{"compound": "Rh(111) (clean surface)", "system": "surface Rh atom (bonded to 9 Rh, and to C of the adsorbate; 0.1 Å above the adsorbate-free surface's top heavy atom; one of 6 alike) beside reacted Mo(CO)6 (split into C4MoO4 (on Rh) and 2 × CO (on Rh)), adsorption density 1.01 nm⁻²", "method": "RPBE ΔSCF on r2SCAN+rVV10 geometries", "remark": "its lab check passed, but had no case like this; other products may be lower", "BE(Rh 3d5/2) relative to the Fermi edge with single-line experimental calibration [eV]": 306.89, "XPS chemical shift of Rh 3d5/2 from the substrate component [eV]": -0.33}